DFT results

Crystal, Case, Theory, Remark, Result
amorphous phase of MgSiO3, "reaction Si-O + H2O → Si-OH + H-O of one molecule with one Si-O bond, at a representative 1.61 Å Si–O bond, attacked Si coordinated by 4 O, leaving O by 1 Si and 3 Mg at 82°, 99° and 113° to the bond", PBE0-D3(BJ) on r2SCAN+rVV10 geometries, "barely checked against measurements; a learned potential made the glass; other bonds change too; probably about 0.2 eV too low, to judge by coupled cluster on molecules; the search is unsure in glasses with a metal; the attacked bond doesn't fully break", ΔE‡ (relative to the separated gas molecule and glass) 1.49 eV
clean (0001) surface of ruthenium, "reaction HfCl4 → HfCl3* + Cl* at a full inhibitor layer of 1-hexyne (bound by BuCCH → C6H9* + ½ H2; 6.3 per nm²), less one molecule per cell,, simulation cell cross-section 1.57 nm²", r2SCAN+rVV10, "not checked against measurements; from a constrained structure, not a true saddle; the top may be a constrained point on the way into the layer", "transition-state energy relative to the separated reactants 0.74 eV; energy barrier with respect to the adsorbed state 1.11 eV; transition-state energy difference between the inhibited and uninhibited surfaces (inhibited − uninhibited, each at its best site) 3.56 eV"
amorphous Al2O3 with 7.2 OH per 100 Å² of surface, "reaction O-H* + MoCl5 → O-MoCl4* + HCl at a full inhibitor layer of 1,3-diisopropylimidazol-2-ylidene (bound by IiPr → IiPr*; 0.9 per nm²), simulation cell cross-section 1.11 nm²", optB88-vdW//r2SCAN+rVV10, not checked against measurements; one patch of a glass that a learned potential made; the slab has a lower form, "transition-state energy relative to the separated reactants -1.65 eV; energy barrier with respect to the adsorbed state 0.55 eV; transition-state energy difference between the inhibited and uninhibited surfaces (inhibited − uninhibited, each at its best site) -0.42 eV; energy of the adsorbed products relative to the separated reactants -2.53 eV; overall energy change of reaction from isolated reactants to isolated products -2.08 eV"
amorphous phase of Ta2O5, "reaction Ta-O + NH3 → Ta-NH2 + H-O of one molecule with one Ta-O bond, 3-bond average, typical sites", rev-vdW-DF2 on r2SCAN+rVV10 geometries, "barely checked against measurements; a learned potential made the glass; probably about 0.2 eV too low, to judge by coupled cluster on molecules; the search is unsure in glasses with a metal; at some sites the attacked bond doesn't fully break; at some sites a higher saddle may lie on the way", ΔE‡ (relative to the separated gas molecule and glass) 1.83 eV
amorphous SiO2 with 4.1 OH per 100 Å² of surface, "reaction O-[C3H9Si]* + Si2Cl6 → O-Si(SiCl3)Cl2* + [C3H9Si]Cl at a full inhibitor layer of (dimethylamino)trimethylsilane (bound by SiMe3(NMe2) + H* → SiC3H9* + C2H7N; 2.8 per nm²), simulation cell cross-section 1.45 nm²", rev-vdW-DF2//r2SCAN+rVV10, not checked against measurements; an unconfirmed saddle; one patch of a glass that a learned potential made; the slab has a lower form, transition-state energy relative to the separated reactants 1.70 eV; energy barrier with respect to the adsorbed state 2.16 eV
clean (111) surface of copper, "reaction [C8H17S]* + Ru(EtCp)2 → EtCp* + [C8H17S]Ru(EtCp) (Ru(EtCp)2 = bis(ethylcyclopentadienyl)ruthenium) at a full inhibitor layer of 1-octanethiol (bound by OctSH → C8H17S* + ½ H2; 6.1 per nm²), simulation cell cross-section 1.48 nm²", optB88-vdW//r2SCAN+rVV10, "not checked against measurements; an inhibitor lifts off the surface, over an unknown barrier; from a constrained structure, not a true saddle", transition-state energy relative to the separated reactants 8.21 eV; energy barrier with respect to the adsorbed state 8.87 eV
a-Si3N4 surface bearing 4.3 NH2 groups and 4.3 NH groups per nm², "reaction N-H* + MoO2(acac)2 → N-MoO2(acac)* + Hacac (MoO2(acac)2 = bis(acetylacetonato)dioxomolybdenum) at a full inhibitor layer of acetic acid (bound by AcOH + NH2* → C2H3O2* + NH3; 4.3 per nm²), simulation cell cross-section 1.16 nm²", r2SCAN+rVV10, not checked against measurements; an unconfirmed saddle; its edge-sharing tetrahedra may be unusually reactive; one patch of a glass that a learned potential made; the slab has a lower form, "transition-state energy relative to the separated reactants 0.94 eV; energy barrier with respect to the adsorbed state 1.98 eV; transition-state energy difference between the inhibited and uninhibited surfaces (inhibited − uninhibited, each at its best site) 1.43 eV"
glassy phosphosilicate network of composition Si32P4O74 with 0.125 P atoms per Si, "reaction P-O + H2O → P-OH + H-O of one molecule with one P-O bond, at one 1.58 Å bond picked for a low transition state and for a low product, with the attacked P bonded to 4 O, and the leaving O to 1 P and 1 Si at an angle of 147° to the bond", r2SCAN+rVV10, "barely checked against measurements; the glass is a bond-switching model; probably about 0.2 eV too low, to judge by coupled cluster on molecules; the highest of 2 saddles; the H passes by way of another atom; a higher saddle may lie on the way", ΔE‡ (relative to the separated gas molecule and glass) 0.69 eV; ETS − E(lowest state of the molecule beside the bond) 1.27 eV
clean (111) surface of platinum, "reaction [C4H9S]* + MoO2Cl2 → Cl* + [C4H9S]MoO2Cl at a full inhibitor layer of butanethiol (bound by BuSH → C4H9S* + ½ H2; 5.4 per nm²), simulation cell cross-section 1.67 nm²", r2SCAN+rVV10, "not checked against measurements; from a constrained structure, not a true saddle; the top may be a constrained point on the way into the layer", transition-state energy relative to the separated reactants 0.99 eV
a-WO3 with 4.1 OH/nm² (W native oxide model), "reaction O-H* + MoO2Cl2 → O-MoO2Cl* + HCl at a full inhibitor layer of butanethiol (bound by BuSH + OH* → C4H9S* + H2O; 4.1 per nm²), less one molecule per cell,, simulation cell cross-section 1.46 nm²", r2SCAN+rVV10, not checked against measurements; one patch of a glass that a learned potential made, "transition-state energy relative to the separated reactants 0.29 eV; energy barrier with respect to the adsorbed state 1.18 eV; transition-state energy difference between the inhibited and uninhibited surfaces (inhibited − uninhibited, each at its best site) 0.58 eV; energy of the adsorbed products relative to the separated reactants -0.99 eV; overall energy change of reaction from isolated reactants to isolated products -0.57 eV"
amorphous phase of Zn2SiO4, "reaction Zn-O + H2O → Zn-OH + H-O of one molecule with one Zn-O bond, lowest-lying among such bonds considered", r2SCAN+rVV10, "barely checked against measurements; a learned potential made the glass; probably about 0.2 eV too low, to judge by coupled cluster on molecules; the search is unsure in glasses with a metal; the molecule may have easier ways to react; the attacked bond doesn't fully break", ΔE‡ (relative to the separated gas molecule and glass) -0.83 eV
clean (110) surface of tungsten, "reaction Zr(NMe2)4 → Zr(NMe2)3* + NMe2* (Zr(NMe2)4 = tetrakis(dimethylamido)zirconium) at a full inhibitor layer of acetic acid (bound by AcOH → C2H3O2* + ½ H2; 7.4 per nm²), less one molecule per cell,, simulation cell cross-section 1.48 nm²", r2SCAN+rVV10, "not checked against measurements; a higher saddle may lie on the way; from a constrained structure, not a true saddle; the inhibitors move aside, over an unknown barrier", "transition-state energy relative to the separated reactants 2.27 eV; energy barrier with respect to the adsorbed state 2.83 eV; transition-state energy difference between the inhibited and uninhibited surfaces (inhibited − uninhibited, each at its best site) 5.98 eV"
amorphous HfO2 with 6.7 OH per nm², "reaction [C5H9O2]* + HfCp(NMe2)3 → NMe2* + [C5H9O2]Hf(C5H5)(NMe2)2* (HfCp(NMe2)3 = (cyclopentadienyl)tris(dimethylamido)hafnium) at a full inhibitor layer of pivalic acid (bound by tBuCOOH + OH* → C5H9O2* + H2O; 3.3 per nm²), 1.19 nm² cell", r2SCAN+rVV10, "not checked against measurements; from a constrained structure, not a true saddle; one patch of a glass that a learned potential made", transition-state energy relative to the separated reactants 2.11 eV; energy barrier with respect to the adsorbed state 2.78 eV
clean C54-TiSi2(001), "reaction RuCp2 → C10H9Ru* + H* (by C-H scission, with further changes of bonds; RuCp2 = bis(cyclopentadienyl)ruthenium), simulation cell cross-section 1.57 nm²", optB88-vdW//r2SCAN+rVV10, r2SCAN+rVV10 missed its lab check on barriers; a higher saddle may lie on the way; other bonds change too; the slab has a lower form, transition-state energy relative to the separated reactants -1.87 eV
hydroxylated m-ZrO2(-111) slab carrying 4.5 bridging OH per nm², "reaction O-H* + Zr(NMe2)4 → O-Zr(NMe2)3* + HNMe2 (Zr(NMe2)4 = tetrakis(dimethylamido)zirconium), simulation cell cross-section 1.33 nm²", HSE06-D3(BJ)//r2SCAN+rVV10, r2SCAN+rVV10 missed its lab check on barriers; a lower path may exist, transition-state energy relative to the separated reactants -2.80 eV
clean Ge(001)-2×1, "reaction PH3(g) → PH2* + H* (dissociative adsorption; PH2 goes to the Ga atom and H to the Ge atom) at the two atoms of one dimer (bare Ge and bare Ga), 2.56 nm² cell", r2SCAN+rVV10, this method missed its lab check on barriers, transition-state energy relative to the separated reactants 0.20 eV; activation energy for the back reaction 1.29 eV
fluorinated silica glass (SiOF) at 7 at.% F (simulated as Si36F8O68), "reaction Si-O + H2O → Si-OH + H-O of one molecule with one Si-O bond, for one representative 1.62 Å Si–O bond, attacked Si coordinated by 4 O, leaving O by 2 Si, Si–O–Si angle 150°", r2SCAN+rVV10, "barely checked against measurements; the glass is a bond-switching model; probably about 0.2 eV too low, to judge by coupled cluster on molecules", ΔE‡ (relative to the separated gas molecule and glass) 1.28 eV; ETS − E(lowest state of the molecule beside the bond) 1.78 eV
amorphous phase of Si2N2O, "reaction Si-N + NH3 → Si-NH2 + H-N of one molecule with one Si-N bond, attack at Si bearing 1 O and 3 N, on one 1.87 Å bond picked for its low-lying product, the leaving N shared by 3 Si at 89° and 153° to the bond", PBE0-D3(BJ) on r2SCAN+rVV10 geometries, "barely checked against measurements; a learned potential made the glass; probably about 0.2 eV too low, to judge by coupled cluster on molecules; the highest of 2 saddles", ΔE‡ (relative to the separated gas molecule and glass) 0.48 eV; ETS − E(lowest state of the molecule beside the bond) 1.08 eV
amorphous TiO2 with 4.1 OH per 100 Å² of surface, "reaction O-[C5H13O2Si]* + MoCl5 → O-MoCl4* + [C5H13O2Si]Cl at a full inhibitor layer of trimethoxy(propyl)silane (bound by Si(nPr)(OMe)3 + H* → SiC5H13O2* + CH4O; 2.0 per nm²), simulation cell cross-section 1.46 nm²", r2SCAN+rVV10, not checked against measurements; an unconfirmed saddle; one patch of a glass that a learned potential made, transition-state energy relative to the separated reactants 0.69 eV; energy barrier with respect to the adsorbed state 1.48 eV
Si27C18O45H54 supercell representing low-k OSG (SiCOH) with 2 terminal methyls per 3 Si, "reaction Si-CH3 + H2S → Si-SH + CH4 of one molecule with one Si-CH3 bond, 3-bond average, typical sites", PBE0-D3(BJ) on r2SCAN+rVV10 geometries, "barely checked against measurements; the glass is a bond-switching model; probably about 0.2 eV too low, to judge by coupled cluster on molecules", ΔE‡ (relative to the separated gas molecule and glass) 2.29 eV; ETS − E(lowest state of the molecule beside the bond) 2.58 eV
a-SiCN:H with 39 at.% H (modeled as Si36N22C28H54), "reaction Si-H + H2O → Si-OH + H2 of one molecule with one Si-H bond, lowest-lying among such bonds considered", r2SCAN+rVV10, "barely checked against measurements; the glass is a bond-switching model; probably about 0.2 eV too low, to judge by coupled cluster on molecules", ΔE‡ (relative to the separated gas molecule and glass) 1.09 eV
clean (110) surface of molybdenum, "reaction [C6H5N]H* + Hf(NMe2)4 → [C6H5N]Hf(NMe2)3* + HNMe2 (Hf(NMe2)4 = tetrakis(dimethylamido)hafnium) at a full inhibitor layer of aniline (bound by aniline → C6H6N* + ½ H2; 2.6 per nm²), simulation cell cross-section 1.54 nm²", optB88-vdW//r2SCAN+rVV10, not checked against measurements, transition-state energy relative to the separated reactants 0.55 eV; energy barrier with respect to the adsorbed state 1.58 eV; energy of the adsorbed products relative to the separated reactants -0.67 eV; overall energy change of reaction from isolated reactants to isolated products -0.36 eV
bare TiN(100) surface, "reaction [C4H10O3Si]H* + MoCl5 → [C4H10O3Si]MoCl4* + HCl at a full inhibitor layer of butyltrihydroxysilane (bound by Si(nBu)(OH)3 → SiC4H11O3* + ½ H2; 5.6 per nm²), less one molecule per cell,, simulation cell cross-section 1.78 nm²", optB88-vdW//r2SCAN+rVV10, not checked against measurements, transition-state energy relative to the separated reactants 0.35 eV; energy of the adsorbed products relative to the separated reactants -0.12 eV; overall energy change of reaction from isolated reactants to isolated products 0.30 eV
"hydrogenated amorphous silicon nitride (a-SiN:H, 20 at.% H, Si44N62H26 supercell)", "reaction Si-H + H2 → Si-H + H2 of one molecule with one Si-H bond, attack at Si bearing 1 H and 3 N, leaving H attached to 1 Si, at one 1.49 Å bond selected for a low-energy TS", PBE0-D3(BJ) on r2SCAN+rVV10 geometries, "barely checked against measurements; the glass is a bond-switching model; other bonds change too; probably about 0.2 eV too low, to judge by coupled cluster on molecules", ΔE‡ (relative to the separated gas molecule and glass) 2.06 eV; ETS − E(lowest state of the molecule beside the bond) 2.15 eV